| compound | space group | system | theory | remark | result |
|---|---|---|---|---|---|
| Ru | P63/mmc | Al-F pair (Al on Ru's site and F off-centre on a vacant Ru site), 96-site supercell, 1.83 Å apart, on lattice sites 2.71 Å apart, sharing 3 host neighbours, F beside 4 Ru | r²SCAN | this method missed its lab check on indium's pairs in Cu and Ag; may include binding to the vacancy beside F; the interaction reaches far, so further shells and periodic images may matter | binding energy (positive if they attract) 0.706 eV |
| one Si atom on free-standing single-layer 1H-WSe2 with an opposite-face Se divacancy of minimal separation | - | - | HSE06-D3(BJ) on r2SCAN+rVV10 geometries | barely checked against measurements | binding energy (at its deepest site, against the free atom, positive if bound) 4.84 eV; energy relative to an adatom on the pristine sheet (at its deepest site) -3.46 eV |
| NiSi | Pnma | As–As solute pair (both atoms on Si lattice sites), MnP-type structure, 96-site supercell | RPBE on rescaled r2SCAN geometries | not checked against measurements | binding energy (of the most stable configuration found, positive if they attract) 0.027 eV |
| Mo | Im-3m | Cu-C pair (Cu on Mo's site and interstitial C), 108-site supercell | r²SCAN | not checked against measurements; the interaction reaches far, so further shells and periodic images may matter | binding energy (of the most stable configuration found, positive if they attract) 0.811 eV |